Calculated properties

Compound	Symmetry	System	Theory	Remark	Result
ordered WSe1.5Te0.5	P3m1	under biaxial strain of -0.5% in the (0001) plane	LDA	-	calculated smallest direct gap 1.173 eV
FeTaO2Se2	P2/m	-0.75% uniaxial strain along [001]	PET-OMat-S (machine-learned potential)	-	volume 16.7 Å³ per atom
ordered CsO3I0.5Br0.5	Cm	-	revPBE+D3(BJ)	-	bulk modulus 21 GPa
cubic RbPbI3	Pm-3m	-	PBEsol	-	bulk modulus 17 GPa
ordered W0.5Mo0.5S2	-	ultrathin sheet, uniaxial strain of +3% in the sheet plane, transverse to the shortest primitive vector	PBE	-	calculated smallest direct gap 1.690 eV
AgCuBr2	R-3m	-	PET-OMat-S (machine-learned potential)	-	formation energy -0.30 eV per atom
CoMnSc12Te4	P-62m	under biaxial strain of +0.75% in the (0001) plane	PBEsol	-	density of states within about 0.4 eV of the Fermi level 1.025 states/eV per atom; energy relative to the unstrained cell 1.092 meV/atom; mean in-plane stress, positive in tension 1.117 GPa
c-BP	-	under biaxial strain of -1.2% in the (110) plane	LDA	-	energy relative to the unstrained cell 5.339 meV/atom; mean in-plane stress, positive in tension -5.707 GPa
Zr2PbBaO6	Amm2	-	r2SCAN	doubtful	hole mass (harmonic mean over directions) 1.664 m_e
TiSSe	P-3m1	-	rVV10	-	density of states within about 0.2 eV of the Fermi level 0.258 states/eV per atom
ordered Hf0.25Zr0.25Ti0.5O2	Pm	under biaxial strain of -1% in the (001) plane	PBE	-	volume 11.7 Å³ per atom
Sn4S3Se	-	sheet, +2.25% biaxial strain in its plane	RPBE	-	ionization energy 4.25 eV